Simulation summary

Crystal & Symmetry & System & Functional & Smallest bond length r(N–B) at the defect centre [Å] & Total spin magnetic moment [μ_B] \\
\hline
wurtzite GaN & P63mc & B on Ga's site next to interstitial N, charge -1, Cs symmetry & r2SCAN & 1.443 & 0 \\